Computed values

Task: estimate the DFT-HSE06 result for a Si atom (bonded to 1 O at 1.63 Å, 1 F at 1.77 Å and 2 Si at 2.32 Å; bonded to the added F; 1.1 Å into the Si from the interface) at a regular Si-Si bond with added F (charge +1; 0.2 Å into the amorphous SiO2 from the interface) in a stack of SiO2 on Si(001) (remark: one small model of the interface).
Answer: ground-state IAO charge of Si 0.98 e

Q: What does DFT-HSE06 give for a Si atom (bonded to 2 Si at 2.32 to 2.34 Å and 1 Ge at 2.36 Å; 0.0 Å from the defect's centre; 0.7 Å into the Si0.75Ge0.25 from the interface) at a Si dangling bond (backed by two Si and one Ge) (charge 0; spin moment 1 μB; 0.7 Å into the Si0.75Ge0.25 from the interface) in a stack of nitrided SiO₂ on Si₀.₇₅Ge₀.₂₅(110) coherently strained to Si (remark: one small model of the interface)?
A: The ground-state IAO charge of Si is -0.07 e.

Task: estimate the DFT-HSE06 result for a Si atom (bonded to 4 O at 1.59 to 1.89 Å; 2.7 Å from the defect's centre; 5.9 Å into the amorphous SiO2 from the interface at the Si face (0001) of 4H-SiC) at an O vacancy (charge +2; 4.3 Å into the amorphous SiO2 from the interface at the C face (000-1) of 4H-SiC) in a stack of nitrided SiO2 on the polar faces of 4H-SiC (remark: one small model of the interface; atoms move off their sites).
Answer: ground-state IAO charge of Si 1.85 e